DFT results

compound & system & functional & remark & result \\
\hline
CHF$_{3}$ on W(110) precovered with 0.5 ML O in threefold hollow sites, (2×1) cell & intact molecule, surface coverage 0.88 nm^-2 & vdW-DF2 & not checked against measurements & E$_{slab}$+ads − E$_{slab}$ − E$_{ads}$,free -0.27 eV \\
AlCl3 adsorbed on chlorinated α-Al2O3(0001), with 5.1 terminal Cl and 5.1 bridging OH per nm² & intact molecule, surface coverage 0.73 nm^-2 & RPBE-D3//r2SCAN+rVV10 & not checked against measurements; counts from the monomer, though the vapour can be largely dimers & E$_{slab}$+ads − E$_{slab}$ − E$_{ads}$,free -0.44 eV \\
iPrOH adsorbed on bare Ge(100), with buckled dimers (p(2×2)) & intact molecule, surface coverage 0.78 nm^-2 & r2SCAN+rVV10 in VASP & this method missed its lab check & E$_{slab}$+ads − E$_{slab}$ − E$_{ads}$,free -1.07 eV \\
adsorbed atomic Cl on Si-terminated CoSi$_{2}$(111) precovered with CH$_{2}$CHCH$_{2}$ at 6.3 × 10¹⁴ cm⁻² & slab area 1.12 × 10⁻¹⁴ cm² per cell & RPBE//rev-vdW-DF2 & the same calculation in rev-vdW-DF2 missed its lab check on clean surfaces; the surface itself rearranges; the layer rearranges into a higher form than its reference, and a lower one may exist; the search may have missed a lower arrangement of the layer & chemisorption or physisorption energy (negative if bound) -2.86 eV; ΔE$_{ads}$ relative to the clean surface (positive = weaker adsorption) -0.12 eV \\
Ru(EtCp)2 adsorbed on Ru(10-15) & - & r2SCAN+rVV10//rev-vdW-DF2 & the same calculation in rev-vdW-DF2 missed its lab check & chemisorption or physisorption energy (negative if bound) -3.64 eV; formation energy referenced to solid Ru and gas-phase CH$_{4}$ and H$_{2}$ 12.21 eV \\
dicobalt hexacarbonyl tert-butylacetylene adsorbed on α-cristobalite SiO2(101) with 4.9 single silanols per nm² & intact molecule, surface coverage 0.61 nm^-2 & HSE06-D3//r2SCAN+rVV10 & the same calculation in r2SCAN+rVV10 missed its lab check & E$_{slab}$+ads − E$_{slab}$ − E$_{ads}$,free -0.89 eV \\
H2S adsorbed on β-Si3N4(0001) with 6.0 OH and 6.0 NH per nm² & coverage 0.67 per nm², intact & CCSD(T)-corrected RPA+rSE//r2SCAN+rVV10 & not checked against measurements; the surface is metastable, as it has a lower form & E$_{slab}$+ads − E$_{slab}$ − E$_{ads}$,free -0.30 eV \\
adsorption system of HF on hydroxylated HfO$_{2}$(-111) (monoclinic phase), 2.3 terminal and 2.3 bridging OH nm^-2 & intact molecule, surface coverage 0.76 nm^-2 & RPA@PBEsol//r2SCAN+rVV10 & not checked against measurements; at best metastable, as a reacted form is lower in r2SCAN+rVV10 & E$_{slab}$+ads − E$_{slab}$ − E$_{ads}$,free -0.54 eV \\
cyclo[C(CH$_{2}$)CHCHCHCH] adsorbed on the Ni-terminated (100) surface of δ-Ni$_{2}$Si (lattice axes b < a < c) & - & RPBE//rev-vdW-DF2 & the same calculation in rev-vdW-DF2 missed its lab check & chemisorption or physisorption energy (negative if bound) -1.33 eV; formation energy relative to CH$_{4}$(g) and H$_{2}$(g) 7.11 eV \\
atomic Cl adsorbed on graphite(0001) & at an adsorbate coverage of 0.77 per square nanometre & r2SCAN+rVV10 & not checked against measurements & E$_{slab}$+ads − E$_{slab}$ − E$_{ads}$,free -0.89 eV; binding energy relative to ½ Cl$_{2}$ (negative = more stable than ½ Cl$_{2}$) 0.42 eV \\
Al(CH$_{3}$)$_{3}$ coadsorbed with a pre-existing acetylacetonate adlayer (1.2 acac per nm²) on an Al/Ni-terminated NiAl(110) slab & 1.64 nm² cell, acac: acetylacetonate & r2SCAN+rVV10//rev-vdW-DF2 & the same calculation in rev-vdW-DF2 missed its lab check on clean surfaces & chemisorption or physisorption energy (negative if bound) -1.17 eV \\
MoO$_{2}$F adsorbed on C-precovered Mo(110) with 7.1 C atoms per nm² & slab area 1.12 × 10⁻¹⁴ cm² per cell & r2SCAN+rVV10//rev-vdW-DF2 & the same calculation in rev-vdW-DF2 missed its lab check on clean surfaces; the surface itself rearranges; the layer has a lower arrangement that the search missed; the search may have missed a lower arrangement of the layer; may include a further rebuilding of the surface & chemisorption or physisorption energy (negative if bound) -6.11 eV; ΔE$_{ads}$ relative to the clean surface (positive = weaker adsorption) -0.41 eV \\